Computed values

Task: estimate the DD-PBE0 on HSE06 geometries result for a zirconium–oxygen divacancy in HZO (space group Pc) (polar orthorhombic phase, Hf and Zr in alternate (001) planes, charge -3, spin 1/2, on the O site with 1 Hf and 2 Zr at a mean 2.11 Å, about C1 symmetry, nucleus: O with 2 Zr at 2.09 to 2.27 Å and 2 Hf at 2.12 to 2.25 Å, 2.09 Å from the atom with the most spin).
Answer: isotropic ¹⁷O hyperfine coupling a -15.1 MHz, axial ¹⁷O hyperfine coupling b (A∥ = a + 2b) -2.08 MHz, quadrupole coupling eQVzz/h of ¹⁷O -1.28 MHz and net spin on the atom (in its Voronoi cell) 0.015 electrons

Q: What does rev-vdW-DF2 give for BH2OH* dissociation into BH2* and OH* on Mo(111) (remark: not checked against measurements)?
A: The reaction energy (each species adsorbed separately) is -0.44 eV.

Task: estimate the LC-ωPBE-D3(BJ)/SMD//B3LYP-D4 result for the aqueous cleavage of the Si-O bond of SiF3-OSi(OSiH3)3 (a cluster model of SiO2) by HF with H3O⁺ (3 further explicit waters, etchant at 1 mol/L, its parts already together, associative path) (remark: this method missed its lab check).
Answer: Gibbs energy of the fourth transition state relative to the separated reactants (Si-O breaks, 25 °C) 52.1 kJ/mol and Gibbs energy of the product complex relative to the separated reactants (25 °C) 35.2 kJ/mol

Q: What does LC-ωPBE-D3(BJ)/SMD//B3LYP-D4 with no outer waters give for the aqueous conversion of [Ni(NO3)2(H2O)4] (octahedral, triplet, ligand bound by 2 O) to [Ni(NO3)2(H2O)2] (octahedral, triplet, ligand bound by 4 O) (balanced by liquid water; ligand, in any protonation state: nitrate) (remark: not checked against measurements)?
A: The standard Gibbs energy change at 25 °C is 6.6 kJ/mol.

Q: What does r2SCAN+SOC + Boltzmann transport with a constant mean free path give for Ga2Mg (space group Pbam) (at the r2SCAN equilibrium geometry, lattice constants ordered c < a < b) (remark: not checked against measurements)?
A: The transverse orbital magnetoresistance Δρ/ρ (averaged over three axes, with field times mean free path at 100 T nm) is 4.7 %, the transverse orbital magnetoresistance Δρ/ρ (averaged over three axes, with field times mean free path at 1000 T nm) is 96 %, the longitudinal orbital magnetoresistance Δρ/ρ (averaged over three axes, with field times mean free path at 100 T nm) is 1.4 % and the longitudinal orbital magnetoresistance Δρ/ρ (averaged over three axes, with field times mean free path at 1000 T nm) is 15 %.

Task: estimate the r2SCAN+rVV10 result for one triplet O2 molecule in organosilicate glass (SiCOH) with two methyl groups to three Si (modelled as Si27C18O45H54) (at one cell's bottleneck, centred 1.87 Å from the nearest atom of the undisturbed glass, closest contact O to H 2.54 Å, at the transition state) (remark: the glass is a bond-switching model; the search can miss sites where the gas takes an electron or reacts; what the saddle joins is unconfirmed).
Answer: Bader charge of the molecule -0.02 e, share of the free molecule's spin that stays on it 0.99, bond length in the molecule 1.225 Å, largest displacement of an atom of the glass 1.19 Å and strain energy of the glass 0.12 eV

Task: estimate the r2SCAN+rVV10 result for scandium-doped HfO2 in the polar Pca2_1 phase, Sc on 6.25% of cation sites with compensating V_O on 1.56% of O sites ((001) film, equibiaxial strain -3%, one SQS realization (Hf30Sc2O63), lowest unconstrained path found for polarization switching in 32 f.u.) (remark: not checked against measurements; the path passes a structure below both polar states).
Answer: switching barrier 26.3 meV per formula unit

Task: estimate the r2SCAN+rVV10 result for calcium-doped Hf0.5Zr0.5O2 in the polar Pca2_1 phase, Ca on 3.12% of cation sites with compensating V_O on 1.56% of O sites (film constrained in plane to the (111) net of the polar phase, biaxially strained by -1%, own lowest-energy orientation, alloy modeled by one Zr16Hf15CaO63 SQS).
Answer: effective coordination number of Ca 5.9, mean bond length of Ca 2.289 Å, effective coordination number of Hf 6.7, mean bond length of Hf 2.122 Å, effective coordination number of Zr 6.7 and mean bond length of Zr 2.137 Å

Q: What does DFT (LDA) give for scandium-doped bulk GaN in the graphite-like hexagonal phase (sheets held planar, 16.7% doping on a cation basis, dopants filling neighboring sheets one by one) (no external stress, supercell composition Ga40Sc8N48)?
A: The lattice constant a is 3.367 Å and the lattice constant c is 4.515 Å.

Task: estimate the DFT-HSE06 result for O vacancy in amorphous In–Ga–O with a cation ratio In:Ga of 1:2 (sample-averaged) (remark: a learned potential made the glass; not checked against measurements).
Answer: long-range migration barrier from the deepest site (charge +2) 1.55 eV

Q: What does rev-vdW-DF2//r2SCAN+rVV10 give for the reaction Hf(NEtMe)4 → Hf(NEtMe)3* + NEtMe* (dissociative adsorption) on bare Ge(100), with buckled dimers (p(2×2)) (1.28 nm² cell) (remark: not checked against measurements)?
A: The adsorption energy before reaction (negative if bound) is -2.10 eV, the reaction energy (from the separated reactants to the product) is -1.64 eV and the reaction energy (from the separated reactants to the product, at the best site found) is -2.13 eV.

Task: estimate the HSE06 on r2SCAN geometries result for a Ga atom (bonded to 4 O at 1.83 to 1.87 Å) (the higher in coupling of 2 such) in amorphous Ga-Zn oxide (Ga:Zn = 1:1) (defect-free, quenched sample 1) (remark: such values missed their lab check; a learned potential made the glass).
Answer: quadrupole coupling C_Q of ⁷¹Ga 6.0 MHz

Q: What does HSE06 on r2SCAN geometries give for an O atom (bonded to 2 In and 2 Zn; 3.85 Å from the defect) at interstitial H (charge -1; as H on metal; nearest metals Ga at 1.6 Å, In at 2.9 Å, Zn at 2.9 Å, In at 3.1 Å and Zn at 3.1 Å) in underdense amorphous InGaZnO4 of density 4.75 g/cm³ (remark: such values missed their lab check; a learned potential made the glass; the structure isn't a minimum in HSE06; usually not the lowest form at this charge; includes a lasting rearrangement of the glass)?
A: The quadrupole coupling C_Q of ¹⁷O is -3.05 MHz.

Q: What does HSE06 ΔSCF on r2SCAN+rVV10 geometries give for a C atom (in C5H9O2; bonded to 3 H and C; one of 3 alike) of reacted tBuCOOH (split into C5H9O2 (on Hf) and H (on O)) on hydroxylated (-111) face of monoclinic-phase HfO2 bearing 2.3 terminal and 2.3 bridging OH groups per square nanometer (θ = 0.76 nm⁻²) (remark: its lab check passed, but had no case like this; other products may be lower)?
A: The core-level C 1s binding energy (from the vacuum level of the adsorbate-free surface, calibrated to one measured line) is 290.07 eV.

Task: estimate the r2SCAN ΔSCF on r2SCAN+rVV10 geometries result for a W atom (bonded to 2 O and 2 Cl) of gaseous dichlorodioxotungsten (WO2Cl2) (gas phase, single molecule) (remark: its lab check passed, but lacked some of these elements; its calibration, in a metal, may not carry over; less sure for a transition metal in a compound).
Answer: core-level W 4f7/2 binding energy (from the vacuum level, calibrated to one measured line) 42.32 eV

Q: What does DFT-r2SCAN give for a defect pair of an interstitial N atom and an interstitial C atom in silicon (charge 0, Cs symmetry, local vibrational mode: the 5th highest of 6, mostly of atoms other than the defect's N and C)?
A: The harmonic wavenumber is 580 cm-1.